| formula | symmetry | system | theory | result |
|---|---|---|---|---|
| tau4-Al3FeSi2 | No. 60 | iron-site molybdenum, sublattice concentration 1/4 | r²SCAN | substitution energy E_sub 0.83 eV |
| Cu3Ni8 | No. 12 | (100) surface plane, 3.8 Å slab | PBEsol | DOS within ~0.2 eV of EF 1.592 states/eV per atom; degree of spin polarisation around EF -74.03 %; largest local magnetic moment (spin contribution) 0.713 μ_B |